Q: What does PBEsol give for KLiO in P4/nmm?
A: The lowest optical-branch frequency at the BZ center (negative for an imaginary mode) is 128.3 cm-1, the mean phonon thermal conductivity κ_ph at a temperature of 300 K is 3.683 W m-1 K-1, the κ_L (⊥ c, 300 K) is 4.505 W m-1 K-1, the lattice thermal conductivity κ_L along c at room temperature is 2.040 W m-1 K-1, the isotropic average of the lattice thermal conductivity tensor at room temperature in the absence of isotopic disorder is 3.710 W m-1 K-1 and the mean high-frequency relative permittivity is 3.219.

Q: What does PBEsol give for HgMg6O7 in I4/mmm?
A: The lowest optical-branch frequency at the BZ center (negative for an imaginary mode) is -133.7 cm-1.

Q: What does Stillinger-Weber (force field) give for ZnHgTe2 in I-42d?
A: The lowest optical-branch frequency at the BZ center (negative for an imaginary mode) is 60.64 cm-1.

Task: estimate the HSE06 result for MnCo2Ge in Fm-3m (at 7.5 GPa).
Answer: lowest optical-branch frequency at the BZ center (negative for an imaginary mode) 231.3 cm-1